Calculated properties

Within BEEF-vdW, Ta2Nb3Ru [Cmmm] (remark: doubtful: it includes the strain energy of another functional's geometry) is found to have an enthalpy of formation of -0.15 eV per atom. Co11Pb4Si [Pm-3m] was studied in r2SCAN meta-GGA (remark: doubtful), where its enthalpy of formation equals 0.44 eV per atom. ordered In0.125Ga0.875 [I4/mmm] was studied in RPA@r2SCAN, where its enthalpy of formation equals 0.10 eV per atom. Within r2SCAN+D3(BJ)-ATM, Al2Ga4P5As [P1] is found to have an enthalpy of formation of -0.57 eV per atom. Sc6Fe3Zn3BC2 [C2/m] was studied in DFT (PBEsol), where its enthalpy of formation equals -0.39 eV per atom. Within r2SCAN meta-GGA, BaMgAg2V2O8 [P-3] is found to have an enthalpy of formation of -2.35 eV per atom. Au2In2BiSb [P-4m2] was studied in r2SCAN meta-GGA, where its enthalpy of formation equals -0.11 eV per atom. Sr2PdGa3 [P-6m2] was studied in r2SCAN meta-GGA, where its enthalpy of formation equals -0.64 eV per atom. Within DFT-LDA, Zr2SO3I4 [P1] (remark: doubtful: it includes the strain energy of another functional's geometry) is found to have an enthalpy of formation of -1.73 eV per atom. Mo5Ag [C2/m] was studied in DFT (PBEsol), where its enthalpy of formation equals 0.29 eV per atom. Within DFT-LDA, NiAgCu5 [I4mm] (remark: doubtful: it includes the strain energy of another functional's geometry) is found to have an enthalpy of formation of 0.06 eV per atom. Sc5SeS5 [C2/m] was studied in r2SCAN meta-GGA, where its enthalpy of formation equals -2.16 eV per atom. Ti3Fe5RuSi3 [Imm2] was studied in BEEF-vdW, where its enthalpy of formation equals -0.69 eV per atom. Within HSE06 hybrid DFT, MoMnFeGa [F-43m] (remark: doubtful: it includes the strain energy of another functional's geometry) is found to have an enthalpy of formation of 0.58 eV per atom. Au4Cu [I4/mmm] was studied in r2SCAN meta-GGA, where its enthalpy of formation equals -0.03 eV per atom. ZnAlNO [Pca21] was studied in HSE06 hybrid DFT, where its enthalpy of formation equals -1.57 eV per atom. Ca3Nb3Ir6AlZn2 [F222] was studied in HSE06 hybrid DFT (remark: doubtful: it includes the strain energy of another functional's geometry), where its enthalpy of formation equals -0.54 eV per atom. Within HSE06 hybrid DFT, ordered In2Se0.75S0.25 [Cm] is found to have an enthalpy of formation of -0.33 eV per atom. CuInSeS [Cc] was studied in DFT-LDA, where its enthalpy of formation equals -0.52 eV per atom. CsAsH [C2/m] was studied in r2SCAN+D3(BJ)+SOC (remark: doubtful: it includes the strain energy of another functional's geometry), where its enthalpy of formation equals -0.42 eV per atom. Within r2SCAN+SOC, Hf5NbRu6 [Immm] (remark: doubtful: it includes the strain energy of another functional's geometry) is found to have an enthalpy of formation of -0.76 eV per atom. Within r2SCAN meta-GGA, AgZn2AlS4 [I-42m] is found to have an enthalpy of formation of -0.96 eV per atom. Within HSE06 hybrid DFT, Hf4Ti3C2N5 [R3m] is found to have an enthalpy of formation of -1.58 eV per atom. Within vdW-DF3-opt1, KTlTe2 [I4/mcm] is found to have an enthalpy of formation of -0.56 eV per atom. Within PET-MAD-S 1.6+D3(BJ) (machine-learned potential), a nanosheet of MgSnAt4 [C2/m] (1-layer slab) is found to have an enthalpy of formation of -0.72 eV per atom. Nb2NiGe2 [C2/m] was studied in r2SCAN+rVV10 (remark: doubtful: it includes the strain energy of another functional's geometry), where its enthalpy of formation equals -0.49 eV per atom. Within r2SCAN meta-GGA, SrCo2Ga2 [P4/nmm] (remark: doubtful: it includes the strain energy of another functional's geometry) is found to have an enthalpy of formation of -0.08 eV per atom. Within AM05, K2O6ICl [Pm] (remark: doubtful: it includes the strain energy of another functional's geometry) is found to have an enthalpy of formation of -0.84 eV per atom. Within r2SCAN+D3(BJ), Pt2AgCu4 [R3m] is found to have an enthalpy of formation of -0.04 eV per atom. Within HSE06 hybrid DFT, Cu4Zn4Al [I4/mmm] (remark: doubtful: it includes the strain energy of another functional's geometry) is found to have an enthalpy of formation of -0.07 eV per atom. Cs2AcBiTe4 [P2/m] was studied in HSE06 hybrid DFT, where its enthalpy of formation equals -1.19 eV per atom. TaPtS2Se2 [Cm] was studied in rVV10, where its enthalpy of formation equals -0.62 eV per atom.